Calculated properties

IrRuSi2 (iridium ruthenium silicide) (space group Pmn21)
functional: optB88-vdW
average volume per atom: 14.0 Å³/atom